Formula, Symmetry, System, Functional, Remark, Result
TaNBr2* + H* → TaNBr* + HBr* on the N-terminated ε-TaN(10-11) surface, -, -, harmonic transition-state theory on RPBE//rev-vdW-DF2, "only an estimate, as no saddle converged", "common logarithm of the rate constant of the forward reaction in s⁻¹ per site, at 200 °C and unit coverages -12.8; common logarithm of the rate constant of the forward reaction in s⁻¹ per site, at 300 °C and unit coverages -8.1; common logarithm of the rate constant of the forward reaction in s⁻¹ per site, at 400 °C and unit coverages -4.7"
HfCl4 on fluorinated cubic bixbyite Y2O3(111) at 9.3 F nm⁻², -, "coverage 0.52 per nm², intact", r2SCAN+rVV10, one of several forms of this termination, "deformation energy of the surface 1.51 eV; E_def(adsorbate) 2.32 eV; interaction energy between the distorted adsorbate and distorted surface -6.56 eV; E_ads,nl (nonlocal dispersion part of the adsorption energy) -0.50 eV; ΔZPE_ads 0.02 eV; largest harmonic wavenumber of the adsorbed species 369 cm⁻¹"
NH2/NH-terminated β-Si3N4(0001) with 6.0 NH2 nm⁻² and 6.0 NH nm⁻², -, "C atom (in C4H11NSi; bonded to H, N and C) of the adsorbed product of the step N-SiH2(NEt2)* + H → N-SiH2(NEtCHMe)* + H2 (earlier: SiH2(NEt2)2 binds at N-H and loses NEt2 as HNEt2), coverage 0.67 per nm²", PBEsol ΔSCF on r2SCAN+rVV10 geometries, not checked against measurements; the product may have lower forms; about the mean of a spin-split line, "core-level C 1s binding-energy shift (relative to C bonded to 2 H, N and C in gaseous SiH2(NEt2)2) -2.15 eV"
bare α-Al2O3(0001), -, "etch step *Al + *OH + HBr(g) → *Al-Br + H2O(g) (HBr turning OH into H2O; once the site has reacted with 1 HBr), 1.37 nm² cell", rev-vdW-DF2//r2SCAN+rVV10, not checked against measurements; the barrier may be largely the molecule's release from another site, "E(TS) − E(adsorbed reactants) 0.57 eV; E(TS) − E(separated reactants) -0.36 eV; reverse activation energy relative to the adsorbed products 0.62 eV; maximum energy increase from any state to any later state along the reaction path, counting desorption 1.44 eV"
V_O in amorphous In-Ga-Zn-O (In:Ga:Zn = 1:2:1 at. ratio), -, "171-atom sample no. 1, Fermi level at the conduction band minimum, against ½O2", hybrid DFT (HSE06), a learned potential made the glass; not checked against measurements, "E_form (q = +2, most stable site) 2.39 eV; E_form (q = 0, most stable site) 2.70 eV"
"fluorinated β-Ga2O3(010), with 2.9 terminal F and 8.7 bridging F per nm²", -, surface O atom (bonded to 3 Ga; 1.6 Å below the surface's top heavy atom; one of 4 alike), r2SCAN+rVV10, "the surface is metastable, as it has a lower form", O-Ga bond length (min) 1.87 Å; maximum O–Ga bond length 1.93 Å
an adlayer of (CH3)3CN on Si-terminated Mo5Si3(110), -, 1.68 nm² cell, rev-vdW-DF2, "not checked against measurements; at best metastable in rev-vdW-DF2; a forced packing, past saturation; may be far too high, as forms that rebuild the surface were set aside", "mean energy of formation per adspecies at a surface density of 6.0 nm⁻², relative to CH4(g), NH3(g) and H2(g) 4.27 eV"
Ce-doped antipolar orthorhombic Pbca Hf0.5Zr0.5O2 with 12.5% of the cation sites occupied by Ce, -, "stress-free, one quasi-random Hf14Zr14Ce4O64 cell", DFT (r2SCAN), -, "min(a_pc, b_pc, c_pc) 5.086 Å; middle pseudocubic lattice parameter 5.135 Å; long-axis lattice parameter of the pseudocubic cell 5.286 Å"
non-crystalline In-Zn oxide of metal composition In:Zn = 1:1, -, "O atom (bonded to 2 In and 1 Zn; 3.49 Å from the defect) at interstitial H (charge -1; as a hydroxyl; nearest metals In at 2.6 Å, In at 2.7 Å, In at 2.7 Å, Zn at 2.9 Å and Zn at 3.1 Å)", LAK on r2SCAN geometries, "such values missed their lab check; a learned potential made the glass; metals trap two of the electrons, and in HSE06 such forms are almost never as stable as charge +1; includes a lasting rearrangement of the glass; the sign means little, as η is near 1", ¹⁷O quadrupole coupling C_Q (eQV_zz/h) -5.48 MHz
the aqueous cleavage of the Si-Si bond of Si(OSiH3)(SiH3)2-SiH3 (a cluster model of silicon under its native oxide) by HF2⁻, -, "3 further explicit waters, etchant at 1 mol/L, direct path with no adduct", r2SCAN-D4/SMD//B3LYP-D4, "this method missed its lab check; in ωB97M-V/SMD it lies below a neighboring minimum, so is no barrier from that side", Gibbs free energy change from the isolated reactants to the second transition state (involving 2 H transfers) at 25 °C 75.0 kJ mol⁻¹
ordered Ga0.125Al0.875N, Cm, "interstitial oxygen, an ordered alloy", r2SCAN with HSE06 band edges, a lower state may be missing; a further charge may be stable, highest stable defect charge state 1 e; lowest stable charge state q -2 e
P at the Σ7 (321)[-111] symmetric tilt grain boundary in bcc Mo, -, one solute atom per 0.93 nm², DFT (r2SCAN), only its sign was checked against measurements, "free-surface minus interface segregation energy per solute atom (Rice-Wang, negative = embrittling), with the most stable site on either fracture surface -1.11 eV; Δ(2γ_int), solute at its most stable site on either fracture surface -0.19 J/m^2"
"interfacial H in the Rh(111)/N-TaN(0001) coincidence interface (N-terminated TaN, WC structure type)", -, "one solute atom per 1.00 nm², matched at 16:13 surface cells, rotated by 13.9°, TaN strained by 1.5% and 1.5%", DFT (r2SCAN), "not checked against measurements; an idealized interface, with no sites tried inside the TaN; the host has moments that may be an artifact; the fracture surfaces are metastable", interstitial-solute segregation energy to the Rh fracture surface from bulk rhodium (negative for favorable segregation) -0.87 eV
InCuPt2, P4/mmm, "(100) top surface, current in that plane and perpendicular to [001], single crystal with fully diffuse surfaces", r2SCAN + a Boltzmann size-effect model, not checked against measurements; its bulk resistivity comes from a calculation that missed its lab check, "line resistivity at 295 K (5 nm CD, aspect ratio 1) 42.0 μΩ·cm; line resistivity at 295 K (10 nm CD, aspect ratio 1) 26.2 μΩ·cm; line resistivity at 295 K (20 nm CD, aspect ratio 1) 17.7 μΩ·cm"
gas-phase negative ion formation via e⁻ + TaFCl3 → TaFCl2 + Cl⁻, -, -, PBE0-D3(BJ)//ωB97X-D3(BJ), not checked against measurements; a ground state's spin is unsure, reaction threshold energy from thermochemistry at 0 K 0.81 eV
amorphous SiO2 with 4.1 OH per nm², -, "inhibitor layer of hexamethyldisilazane (bound by SiMe3(NHSiMe3) + H* → SiC3H9* + SiC3H11N), 1.45 nm² cell", r2SCAN+rVV10, this method missed its lab check on layers' densities and losses; one patch of a glass that a learned potential made; the slab has a lower form, coverage-dependent reaction energy per added molecule (0 to 0.7 molecules per nm²) -0.87 eV; coverage-dependent reaction energy per added molecule (0.7 to 1.4 molecules per nm²) -0.85 eV; coverage-dependent reaction energy per added molecule (1.4 to 2.1 molecules per nm²) -0.63 eV; coverage-dependent reaction energy per added molecule (2.1 to 2.8 molecules per nm²) -0.47 eV; coverage-dependent reaction energy per added molecule (2.8 to 3.4 molecules per nm²) -0.26 eV